r2SCAN+rVV10 predicts that a surface Ge atom (bonded to 3 Ge, and to F of the adsorbate; 0.4 Å below the adsorbate-free surface's top heavy atom) beside reacted XeF2 (split into Xe (with no bond to the surface) and 2 × F (on Ge)) on adsorbate-free Ge(100) with buckled Ge-Ge dimers in a p(2×2) arrangement (coverage 0.78 × 10¹⁴ cm⁻²) (remark: other products may be lower) has a shortest Ge–Ge bond length of 2.47 Å, a longest Ge-Ge bond distance of 2.58 Å and an interatomic distance of the Ge-F bond (substrate to adsorbate) of 1.77 Å.